Calculated properties

PBEsol+SOC predicts that a substitutional Ga impurity at the Sb site (GaSb) in AmSb in No. 166 (1 out of 14) has a total spin moment m_s of the cell of 0.001 μ_B, a largest local magnetic moment (spin contribution) of 5.996 μ_B and a maximum on-site orbital magnetic moment (absolute value) of 1.086 μ_B.